First-principles data

At the rev-vdW-DF2 level, HCOO adsorbed on Ru(0001) precovered with 2.0 CH2CHCHCH2 per nm² (1.02 nm² cell) shows a shortest O-Ru distance (adsorbate O, surface Ru) of 2.14 Å, a maximum O–C bond distance in the adsorbate of 1.27 Å and an intra-adsorbate C–H bond length of 1.11 Å.